When a neutral vacancy on the lanthanum sublattice (next to 1 As, 2 Ge and 3 Te) in La6Ge2AsTe3 (space group #2) (36-atom cell) is calculated with r2SCAN+D3(BJ)-ATM, the average DOS within approximately ±0.4 eV of the Fermi level is 0.271 states/eV per atom.

We ran r2SCAN on a neutral vacancy on the tantalum sublattice in Ta4AlSi (space group #124) (24-atom cell) and found that its average DOS within approximately ±0.4 eV of the Fermi level is 0.533 states/eV per atom.

When Fe3AlSi2 (space group #191) is calculated with LDA, the average DOS within approximately ±0.4 eV of the Fermi level is 0.711 states/eV per atom, the near-EF spin polarization is -48.47 %, the highest spin magnetic moment among all atomic sites is 1.305 μ_B, the magnetocrystalline anisotropy energy (MAE, easy axis positive) is 0.119 meV atom⁻¹, the magnetocrystalline anisotropy energy per unit volume (positive values favor an easy axis) is 1.501 MJ/m³ and the element-resolved orbital moment for the most magnetic element is 0.052 μ_B.

When a neutral vacancy on the zinc sublattice (site 1 of 3) in Zr4NbZn5 (space group #123) (40-atom cell) is calculated with PBEsol, the average DOS within approximately ±0.4 eV of the Fermi level is 0.726 states/eV per atom.

When TiCo (space group #221) is calculated with rVV10, the average DOS within approximately ±0.4 eV of the Fermi level is 1.090 states/eV per atom, the near-EF spin polarization is 19.00 % and the highest spin magnetic moment among all atomic sites is 0.849 μ_B.

When Zr substituting for Hf in HfTe3 (space group P21/m) (1 in 8) is calculated with rVV10, the average DOS within approximately ±0.4 eV of the Fermi level is 0.359 states/eV per atom.

We ran PBEsol on magnesium replacing tin in BaNi2SnSb (space group #129) (25% Mg) and found that its average DOS within approximately ±0.4 eV of the Fermi level is 0.754 states/eV per atom.

When silver replacing ruthenium in Mg2RuGa (space group #194) (1 in 8) is calculated with r2SCAN, the average DOS within approximately ±0.4 eV of the Fermi level is 0.522 states/eV per atom.

When MgScSe2 (space group #160) is calculated with LDA, the average DOS within approximately ±0.4 eV of the Fermi level is 0.521 states/eV per atom.

We ran HISS on Sn5Ge2Si5 (space group #156) and found that its average DOS within approximately ±0.4 eV of the Fermi level is 0.023 states/eV per atom.

When TiPd2 (space group #139) is calculated with HSE12, the average DOS within approximately ±0.4 eV of the Fermi level is 0.386 states/eV per atom.

When potassium replacing barium in BaTa4O6 (space group #123) (1 in 4) is calculated with vdW-DF2, the average DOS within approximately ±0.4 eV of the Fermi level is 0.209 states/eV per atom.

We ran HSE06 on a neutral gallium antisite on the copper site in CuGa2Te4 (space group #111) (28-atom cell) and found that its average DOS within approximately ±0.4 eV of the Fermi level is 0.309 states/eV per atom.

We ran r2SCAN on cobalt replacing platinum (10-fold site) in Pt8Al21 (space group #88) (1 in 16) and found that its average DOS within approximately ±0.4 eV of the Fermi level is 0.199 states/eV per atom.

When TaSi3C4 (space group #156) is calculated with r2SCAN, the average DOS within approximately ±0.4 eV of the Fermi level is 0.240 states/eV per atom.

We ran PBEsol on CaAg2ZnF8 (space group #12) and found that its average DOS within approximately ±0.4 eV of the Fermi level is 0.405 states/eV per atom, its modulus of rigidity (Hill average) is 18.44 GPa, its isotropic Young's modulus in the Voigt–Reuss–Hill (VRH) scheme is 51.01 GPa, its Hill-averaged Poisson ratio is 0.384, its longitudinal acoustic velocity (polycrystalline average) is 4.613 km s⁻¹ and its transverse wave speed cT in a polycrystalline solid is 2.005 km s⁻¹.

When P substituting for S (site 5 of 7) in Ta2W2S7Te (space group P3m1) (1 in 21) is calculated with r2SCAN+D3(BJ)-ATM+SOC, the average DOS within approximately ±0.4 eV of the Fermi level is 0.336 states/eV per atom.

We ran PBEsol on Fe6Ge2P (space group #189) and found that its average DOS within approximately ±0.4 eV of the Fermi level is 0.837 states/eV per atom, its near-EF spin polarization is -75.10 % and its highest spin magnetic moment among all atomic sites is 2.263 μ_B.

When lead replacing tin in Mn3SnGe2 (space group #191) (1 in 6) is calculated with r2SCAN, the average DOS within approximately ±0.4 eV of the Fermi level is 0.474 states/eV per atom, the near-EF spin polarization is -15.96 %, the total spin moment per cell is 40.24 μ_B and the highest spin magnetic moment among all atomic sites is 2.563 μ_B.

When TaHf2S4TeSe (space group Cm) is calculated with LDA, the average DOS within approximately ±0.4 eV of the Fermi level is 0.523 states/eV per atom.

When indium replacing aluminum (site 3 of 4) in Ti3Al7 (space group #2) (1 in 21) is calculated with r2SCAN+SOC, the average DOS within approximately ±0.4 eV of the Fermi level is 0.441 states/eV per atom.

We ran SCAN+rVV10 on hafnium replacing titanium (14-fold site) in Ti2Fe4AlGa (space group #51) (25% Hf) (remark: doubtful: the cells may be in different spin or electronic states, so their differences needn't come from the stated change) and found that its average DOS within approximately ±0.4 eV of the Fermi level is 0.611 states/eV per atom, its near-EF spin polarization is -26.56 %, its total spin moment per cell is 11.03 μ_B and its highest spin magnetic moment among all atomic sites is 2.175 μ_B.

We ran r2SCAN+SOC on a neutral copper antisite on the hafnium site in HfCuAl5 (space group #123) (28-atom cell) and found that its average DOS within approximately ±0.4 eV of the Fermi level is 0.351 states/eV per atom.

We ran HSE06 on TaCoAl5 (space group #123) and found that its average DOS within approximately ±0.4 eV of the Fermi level is 0.361 states/eV per atom.